Computed values

Sr$_2$MgZn$_3$Al$_4$ in P$\bar{4}$m2 / r2SCAN meta-GGA / N_4d(E$_F$) of Sr in states/(eV·Sr atom) 0.52 / N_3d(E$_F$) of Zn in states/(eV·Zn atom) 0.013 / N_3p(E$_F$) of Al in states/(eV·Al atom) 0.59
Sr$_2$GaBi$_4$ in I4/mmm / r2SCAN+rVV10 / N_4d(E$_F$) of Sr in states/(eV·Sr atom) 0.20 / N_4s(E$_F$) of Ga in states/(eV·Ga atom) 0.026 / N_4p(E$_F$) of Ga in states/(eV·Ga atom) 0.20 / N_6s(E$_F$) of Bi in states/(eV·Bi atom) 0.028 / N_6p(E$_F$) of Bi in states/(eV·Bi atom) 0.41
Ni$_{12}$GaB$_5$ in Immm / r2SCAN meta-GGA / N_3d(E$_F$) of Ni in states/(eV·Ni atom) 0.50 / N_4s(E$_F$) of Ga in states/(eV·Ga atom) 0.028 / N_4p(E$_F$) of Ga in states/(eV·Ga atom) 0.28 / N_2p(E$_F$) of B in states/(eV·B atom) 0.21
LuPb$_3$ in Pm$\bar{3}$m / r2SCAN meta-GGA / N_5d(E$_F$) of Lu in states/(eV·Lu atom) 0.67 / N_4f(E$_F$) of Lu in states/(eV·Lu atom) 0.002 / N_6s(E$_F$) of Pb in states/(eV·Pb atom) 0.083 / N_6p(E$_F$) of Pb in states/(eV·Pb atom) 0.47
CaMo$_{13}$P$_9$ in P$\bar{6}$m2 / r2SCAN meta-GGA / N_3d(E$_F$) of Ca in states/(eV·Ca atom) 0.13 / N_4d(E$_F$) of Mo in states/(eV·Mo atom) 0.80 / N_3p(E$_F$) of P in states/(eV·P atom) 0.098
Co$_{25}$Si$_9$ in P$\bar{3}$ / r2SCAN meta-GGA / N_3d(E$_F$) of Co in states/(eV·Co atom) 0.91 / N_3p(E$_F$) of Si in states/(eV·Si atom) 0.23
CaSnAs in P4/nmm / r2SCAN+rVV10 / N_3d(E$_F$) of Ca in states/(eV·Ca atom) 0.084 / N_5s(E$_F$) of Sn in states/(eV·Sn atom) 0.042 / N_5p(E$_F$) of Sn in states/(eV·Sn atom) 0.30 / N_4s(E$_F$) of As in states/(eV·As atom) 0.002 / N_4p(E$_F$) of As in states/(eV·As atom) 0.26
YScW$_4$ in F$\bar{4}$3m / r2SCAN meta-GGA / N_4d(E$_F$) of Y in states/(eV·Y atom) 1.05 / N_3d(E$_F$) of Sc in states/(eV·Sc atom) 1.12 / N_5d(E$_F$) of W in states/(eV·W atom) 0.79